Crystal	Space group	Case	Theory	Result	expt.
tetragonal Al2MgGeN4	I-42m	-	DD-r2SCANH	calculated minimum vertical band gap 5.515 eV	-
rhombohedral CuCs5As2	R-3m	-	HSE	calculated minimum vertical band gap 1.889 eV	-
C6H14P4O4Te2	P-1	-	r2SCAN+D3(BJ)	calculated minimum vertical band gap 0.785 eV	-
scheelite-type VLuO4	I4_1/a	-	HSE	calculated minimum vertical band gap 4.300 eV; hole effective mass m_h* harmonically averaged over directions 2.236 m0	VLuO4 (I41/amd): band gap = 3.8 eV (single crystal)
PbHg2Zn3Se6	Pmm2	on the lattice of CdHg2Zn3Se6	GLLB-SC	calculated minimum vertical band gap 1.338 eV	-
rhombohedral CdGeO3	R3c	on the lattice of ZnGeO3	GGA-PBEsol	calculated minimum vertical band gap 1.889 eV	-
Ca4TeSF4	Cmmm	-	AM05	calculated minimum vertical band gap 2.647 eV	-
trigonal Al4In2As5Sb	P3m1	-	GGA-PBEsol	calculated minimum vertical band gap 0.308 eV	-